Simulation summary

1. Fe2SbCl8 (C2/m): r²SCAN+U+rVV10 nearest neighbours (Fe–Cl) 2.17 Å, nearest neighbours (Sb–Cl) 2.61 Å
2. intermetallic Y2NiAg (Amm2): r2SCAN nearest neighbours (Ni–Ag) 2.78 Å, nearest neighbours (Y–Ag) 2.93 Å, nearest neighbours (Y–Ni) 2.94 Å